{"formula": "bare Al(111)", "case": "reaction OMe* + H* → MeOH (ligand's removal by adsorbed hydrogen; following MeOH → OMe* + H*), 1.10 nm² cell", "xc": "RPBE//r2SCAN+rVV10", "remark": "not checked against measurements", "reaction barrier [eV]": 0.84, "reverse barrier height with respect to the products in their adsorbed state [eV]": 0.70}
{"formula": "isolated Co adatom on strained Ir(111) (in-plane εxx = εyy = −3%)", "xc": "transition-state theory on r2SCAN+rVV10", "remark": "not checked against measurements", "adatom hop rate per path along the easy diffusion direction at 25 °C [s⁻¹]": 3.1e+09, "adatom hop rate per path along the easy diffusion direction at 100 °C [s⁻¹]": 1.2e+10, "adatom hop rate per path along the easy diffusion direction at 250 °C [s⁻¹]": 5.1e+10}
{"formula": "a-InZnO (In:Zn = 5:1)", "case": "In atom (bonded to 6 O at 2.09 to 2.45 Å), defect-free, quenched sample 6", "xc": "r2SCAN", "remark": "such values missed their lab check, which had only other elements; a learned potential made the glass", "C_Q(¹¹⁵In) [MHz]": 243, "electric field gradient asymmetry parameter": 0.71}
{"formula": "bare (0001) β-Si3N4", "case": "S atom (in F2S; bonded to 2 F, and to 2 N of the surface) of reacted SF6 (split into F2S (on N) and 4 × F (on Si)), coverage 0.67 per nm²", "xc": "r2SCAN ΔSCF on r2SCAN+rVV10 geometries", "remark": "not checked against measurements; the surface is metastable, as it has a lower form; other products may be lower", "EB(S 2p3/2) − EB(S 2p3/2 of S bonded to 6 F in gas-phase SF6) [eV]": -5.17, "ΔBE_initial(S 2p3/2) vs. S bonded to 6 F in SF6(g) [eV]": -3.20, "S 2p3/2 core-level shift minus its initial-state part, relative to S bonded to 6 F in gas-phase SF6 [eV]": -1.97}
{"formula": "the reaction Rh(acac)(CO)2* → Rh(acac)(CO)* + CO* on Rh(211) precovered with 7.3 CO per nm²", "case": "1.78 nm² cell, acac: acetylacetonate", "xc": "r2SCAN+rVV10//rev-vdW-DF2", "remark": "the same calculation in rev-vdW-DF2 missed its lab check on clean surfaces' barriers; the slab's lower magnetic state isn't used", "intrinsic activation energy of the surface step, from the adsorbed reactant [eV]": 0.18, "transition-state energy referenced to the vapor-phase reactant [eV]": -2.92}
{"formula": "anatase TiO2 (I41/amd) with a 1.56% Si fraction on the Ti sublattice (4.6×10²⁰ cm⁻³)", "case": "periodic array of neutral dopants, at the undoped r2SCAN lattice, site symmetry -42m", "xc": "r2SCAN", "remark": "not checked against measurements", "mean nearest-neighbour distance of silicon [Å]": 1.804, "distance from Si to its closest neighboring atom [Å]": 1.775, "max. Si NN distance [Å]": 1.818, "off-site displacement of the silicon atom [Å]": 0.00, "average bond length of the replaced host atom before doping [Å]": 1.951}
{"formula": "gas-phase reaction MoO2Br2 + Si(OH)3(Si(OH)3) → MoO2(Si(OH)3)Br + SiBr(OH)3", "case": "second reactant: a molecular model of an oxygen vacancy, which is an Si-Si bond; surface modeled: silica", "xc": "PW6B95-D3(BJ)//ωB97X-D3(BJ)", "remark": "not checked against measurements; a species has a lower, rearranged form", "H(products) − H(reactants) at 298 K [kJ/mol]": 10.6}
{"formula": "Ni (nickel)", "sg": "Fm-3m, #225", "case": "interstitial carbon (C_i) diffusion, path: the lowest for long-range travel", "xc": "RPBE", "remark": "this method missed its lab check", "lowest principal value of the elastic dipole difference, saddle point minus orientation-averaged ground state (positive = expansive) [eV]": 0.4, "ΔP2 (ΔP1 ≤ ΔP2 ≤ ΔP3), principal values of the saddle-point elastic dipole minus the orientation-averaged ground-state dipole, positive = expansive [eV]": 4.9, "ΔP_max, largest principal elastic dipole of the transition state after subtracting the orientation-averaged ground-state dipole (positive for dilatation of the crystal) [eV]": 4.9}
{"formula": "clean (010)-oriented NiSi surface (Pnma convention, b shorter than a and c)", "case": "O atom (bonded to C and Si, and to Si of the surface) of intact adsorbed Si(OEt)4, coverage 0.44 per nm²", "xc": "PBEsol ΔSCF on r2SCAN+rVV10 geometries", "remark": "not checked against measurements; the thin slab distorts; the surface is metastable, as it has a lower form", "core-level O 1s binding-energy shift (relative to O bonded to C and Si in gaseous Si(OEt)4, after adding the adsorbate-free surface's work function) [eV]": 1.07}
{"formula": "a-GaZnO (Ga:Zn = 1:2)", "case": "O atom (bonded to 2 Ga and 2 Zn; to 2 Ga and 1 Zn without the defect; 3.23 Å from the defect) at an O vacancy holding one H (charge -1; as H on metal; the missing O was bonded to 1 Ga and 3 Zn; nearest metals Ga at 1.8 Å, Zn at 2.1 Å, Zn at 2.2 Å, Zn at 2.8 Å and Zn at 3.2 Å)", "xc": "r2SCAN", "remark": "not checked against measurements; a learned potential made the glass; metals trap two of the electrons, and in HSE06 such forms are almost never as stable as charge +1; without the cell's charged background, about 0.2 eV higher per unit of positive charge; with the core hole its sign may differ", "O 1s BE shift (initial state only) vs. mean O BE of the defect-free film [eV]": 0.67, "initial-state chemical shift of the O 1s XPS binding energy from the same atom's defect-free value [eV]": 0.69}
{"formula": "diamond-cubic germanium", "sg": "Fd-3m, #227", "case": "Bi_Ge-C_Ge pair, net spin 1 μB at charge 0 and 0 μB at charge -1", "xc": "r2SCAN", "remark": "one charge would lose its carrier to a band; from an extrapolated curve; such barriers missed their lab check, and real ones can be far lower", "Eb,p (classical, CC diagram, q = -1 before capture) [eV]": 0.25}
{"formula": "am-Ga2O3", "case": "O atom (bonded to 3 Ga; 3.55 Å from the defect) at interstitial H (charge -1; as a hydroxyl; nearest metals Ga at 2.4 Å, Ga at 2.4 Å, Ga at 2.6 Å, Ga at 2.6 Å and Ga at 2.6 Å)", "xc": "LAK on r2SCAN geometries", "remark": "such values missed their lab check; a learned potential made the glass; metals trap two of the electrons; includes a lasting rearrangement of the glass", "¹⁷O quadrupole coupling constant (C_Q) [MHz]": 4.59}